DFT results

Calculations on ScNb2VB4 (#1) (P1 atomic arrangement with 50% mixed pairs) with r2SCAN+rVV10 yield a density of states within about 0.4 eV of the Fermi level of 0.390 states/eV per atom and an energy relative to the Amm2 order of -20.03 meV/atom.